crystal & symmetry & system & theory & remark & result \\
\hline
F₂OSn₂ & C2/m, monoclinic & -0.5% biaxial strain in the (001) plane & rev-vdW-DF2 & - & mean electron mass 0.77 electron masses \\
W2Mo2S5Se3 & - & sheet, +3.6% uniaxial strain in its plane, at right angles to a shortest lattice vector, other dimensions held & DFT (r2SCAN) & - & hole mass (harmonic mean over directions) 1.893 m_e; energy relative to the unstrained cell 15.14 meV/atom; uniaxial stress, positive in tension 4.395 N/m \\
hexagonal La₂O₃ & P3̄m1, trigonal & +0.8% biaxial strain in the (0001) plane & TPSS & doubtful & hole mass (harmonic mean over directions) 1.889 m_e \\
PtSe₆SnV & P3m1, trigonal & +2% biaxial strain in the (0001) plane & rev-vdW-DF2 & - & net moment 0.14 μB per atom \\
Al₂Co₁₅Tm₂ & R3̄m, rhombohedral & - & DFT (PBE) & - & lattice constant a 8.288 Å; lattice constant c 12.19 Å \\
C₄Mg₃Ni & Immm, orthorhombic & - & PET-OMat-S (machine-learned potential) & without LO-TO splitting & top optical phonon 1408 cm⁻¹ \\
NiSi2 & Fm-3m & +2.4% biaxial strain in the (001) plane & GFN1-xTB (tight binding) & - & energy relative to the unstrained cell 0.719 meV/atom; mean in-plane stress, positive in tension 0.489 GPa \\
AgBr₂K & P3̄m1, trigonal & - & DFT (PBEsol) & without LO-TO splitting & top optical phonon 148 cm⁻¹ \\
O₃W & Pm3̄m, cubic & -1.5% uniaxial strain along [110] & DFT (r2SCAN) & - & energy relative to the unstrained cell 2.506 meV/atom; uniaxial stress, positive in tension -3.674 GPa \\
GaN₆Sc₅ & C2/m, monoclinic & - & DFT (PBE) & - & energy of formation -1.64 eV per atom \\
Ge₂SiSn & I4̄2d, tetragonal & -2% biaxial strain in the (001) plane & DFT (PBE) & - & energy relative to the unstrained cell 7.118 meV/atom; mean in-plane stress, positive in tension -2.283 GPa \\
MoP₃TaW & P6̄m2, hexagonal & P-6m2 order with 0% unlike pairs & DFT (PBEsol) & - & volume 14.6 Å³ per atom \\
CdZnSe2 & Pmc21 & - & PET-OMAD-S+D3(BJ) (machine-learned potential) & - & volume 24.3 Å³ per atom \\
Br₄CoNi & - & free-standing 2D crystal & optB86b-vdW & - & work function 5.90 eV \\
Mg₃Na₂P₂S & P4/mmm, tetragonal & - & PET-OMAD-S (machine-learned potential) & - & lowest optical phonon at the zone centre (negative if imaginary) 95.41 cm⁻¹ \\
zinc blende GeSn & - & +3% biaxial strain in the (001) plane & GFN1-xTB (tight binding) & - & lowest optical phonon at the zone centre (negative if imaginary) 217.8 cm⁻¹ \\
PtS₄Se₄Sn₂Zr & - & free-standing 2D crystal, +3% uniaxial strain in its plane, at right angles to a shortest lattice vector, other dimensions held & PET-MAD-S 1.6 (machine-learned potential) & - & energy relative to the unstrained cell 7.547 meV/atom; uniaxial stress, positive in tension 1.978 N/m \\
tetragonal O₃SrTi & - & -1.5% biaxial strain in the (001) plane & rigid-ion Morse (force field) & doubtful & energy relative to the unstrained cell 4.530 meV/atom; mean in-plane stress, positive in tension -4.121 GPa \\
NiPt₇ & P2/m, monoclinic & -1% biaxial strain in the (001) plane & MEAM (force field) & - & volume 14.5 Å³ per atom \\
BGaN₄Sc₂ & Pm, monoclinic & - & PET-OMat-S (machine-learned potential) & - & volume 10.7 Å³ per atom \\
Cd₂PbSSe₂ & P3̄m1, trigonal & - & DFT (r2SCAN) & - & energy of formation -0.67 eV per atom \\
GeSi₃TiV & C2, monoclinic & - & DFT (PBE) & - & lattice constant a 4.759 Å; lattice constant b 8.243 Å; lattice constant c 4.882 Å; density 5.076 g/cm³; mean distance to the nearest neighbour 2.528 Å; β of the conventional cell 119.1 ° \\
Al₈C₃Si₃ & Cm, monoclinic & +2% biaxial strain in the (001) plane & DFT (PBE) & - & volume 16.4 Å³ per atom \\
CN₂VZr₂ & Immm, orthorhombic & - & PET-OMat-S (machine-learned potential) & - & energy of formation -1.23 eV per atom \\
Nb4SiCN2 & C2/m & - & DFT (PBE) & - & lattice constant a 10.33 Å; lattice constant b 3.094 Å; lattice constant c 6.952 Å; density 6.693 g/cm³; mean distance to the nearest neighbour 2.201 Å; β of the conventional cell 100.9 ° \\
LiO₆TiV₂ & Cm, monoclinic & - & DFT (PBEsol) & - & volume 10.3 Å³ per atom \\
alpha-AlNaO₂ & - & -1% uniaxial strain along [1-100] & PBE0@PBE & - & calculated smallest direct gap 7.199 eV \\
Ge₆Si₅Sn & C2, monoclinic & - & HSE06@PBE & - & calculated smallest direct gap 1.074 eV \\
Cr₃O₈Sn & C2/m, monoclinic & at 3 GPa & DFT (PBEsol) & - & lattice constant a 8.842 Å; lattice constant b 5.960 Å; lattice constant c 4.502 Å; density 5.637 g/cm³; mean distance to the nearest neighbour 1.893 Å; shortest distance from Sn to its first shell of neighbours 2.021 Å \\
AgAlMo₁₂Pt₂ & P2/m, monoclinic & - & EAM (force field) & without LO-TO splitting & top optical phonon 332 cm⁻¹ \\
ZrSSe & P3m1 & - & hybrid DFT (HSE06) & - & calculated smallest direct gap 2.009 eV \\
Al4B4N4As3P & P-6m2 & +3% biaxial strain in the (0001) plane & r2SCAN+D3(BJ)-ATM & - & energy relative to the unstrained cell 45.54 meV/atom; mean in-plane stress, positive in tension 14.53 GPa \\